Within r2SCAN, the polar Pca2₁ phase of HfO$_{2}$ with 6.25 cat.% Y and 6.25 cat.% Nb ((001) film, 0% biaxial strain, Hf$_{28}$Y$_{2}$Nb$_{2}$O$_{64}$ SQS cell, homogeneous polarization switching via Pbcm with O crossing the cation planes) (remark: not checked against measurements) is found to have a barrier height for polarization switching of 172.1 meV per formula unit, a relative energy of the reversed state (initial state = 0, dopants not redistributed) of 1.1 meV per formula unit and a ferroelectric polarization P$_{s}$ along c, half of the total reversal 2P_s of 69.4 μC/cm².
Within HSE06 on r²SCAN+rVV10 geometries, wurtzite GaN with Be on 8.33% of the cation sites and Zr on 8.33% of the cation sites (stress-free, one quasi-random Ga40Be4Zr4N48 cell, uniform polarization reversal through the layered hexagonal structure) (remark: not checked against measurements) is found to have a barrier height for polarization switching of 361.3 meV per formula unit.
scandium-doped Hf$_{0.5}$Zr$_{0.5}$O$_{2}$ in the polar Pca2_1 phase, Sc on 12.5% of cation sites with compensating V_O on 3.12% of O sites (biaxially strained (0%) (001) film, single Hf$_{14}$Zr$_{14}$Sc$_{4}$O$_{62}$ SQS, coherent polarization reversal by exchange of the polar and nonpolar spacer layers) was studied in LDA (remark: not checked against measurements), where its barrier height for polarization switching equals 35.3 meV per formula unit, its relative energy of the reversed state (initial state = 0, dopants not redistributed) equals 34.1 meV per formula unit and its ferroelectric polarization P$_{s}$ along c, half of the total reversal 2P_s equals 38.5 μC/cm².
beryllium-doped ZrO$_{2}$ in the polar Pca2_1 phase, Be on 3.12% of cation sites with compensating V_O on 1.56% of O sites ((001)-oriented film at +2% biaxial strain, single Zr$_{31}$BeO$_{63}$ special quasirandom structure, lowest unconstrained polarization-switching path found for 32 formula units) was studied in PBEsol (remark: not checked against measurements; the path passes a structure below both polar states; the saddle is unconfirmed), where its barrier height for polarization switching equals 9.0 meV per formula unit.
Within HSE06 on r²SCAN+rVV10 geometries, wz-Al$_{0.75}$Sc$_{0.25}$N with Si and compensating vacancies on 6.25% and 2.08% of the cation lattice sites, respectively (0% biaxially strained (0001) film, disorder represented by a single Al$_{32}$Sc$_{12}$Si$_{3}$N$_{48}$ SQS, concerted polarization flip through the flat-layered hexagonal structure) (remark: not checked against measurements) is found to have a barrier height for polarization switching of 284.9 meV per formula unit.
the polar Pca2₁ phase of ZrO$_{2}$ doped with N on 3.12% of anion sites and compensated by vacancies on 1.56% of O sites ((111) film, in-plane strain 0% (biaxial), Zr$_{32}$O$_{61}$N$_{2}$ cell, uniform P → −P path via the tetragonal structure) was studied in PBEsol (remark: not checked against measurements), where its barrier height for polarization switching equals 32.6 meV per formula unit, its relative energy of the reversed state (initial state = 0, dopants not redistributed) equals 11.1 meV per formula unit and its ferroelectric polarization P$_{s}$ along c, half of the total reversal 2P_s equals 49.8 μC/cm².
calcium-doped Hf$_{0.5}$Zr$_{0.5}$O$_{2}$ in the polar Pca2_1 phase, Ca on 6.25% of cation sites with compensating V_O on 3.12% of O sites ((001) film, 0% biaxial strain, Hf$_{15}$Zr$_{15}$Ca$_{2}$O$_{62}$ SQS cell, homogeneous polarization switching via Pbcm with O crossing the cation planes) was studied in LDA (remark: not checked against measurements), where its barrier height for polarization switching equals 143.8 meV per formula unit, its relative energy of the reversed state (initial state = 0, dopants not redistributed) equals 1.0 meV per formula unit and its ferroelectric polarization P$_{s}$ along c, half of the total reversal 2P_s equals 64.3 μC/cm².
Within r²SCAN+rVV10, polar orthorhombic (Pca21) HfO2 with La on 6.25% of the cation sites and H on 3.12% of the anion sites (stress-free, one quasi-random Hf30La2O62H2 cell, uniform polarization reversal with the polar and spacer layers swapping roles) (remark: not checked against measurements) is found to have a barrier height for polarization switching of 93.1 meV per formula unit, a relative energy of the reversed state (initial state = 0, dopants not redistributed) of 36.1 meV per formula unit and a ferroelectric polarization P$_{s}$ along c, half of the total reversal 2P_s of 50.3 μC/cm².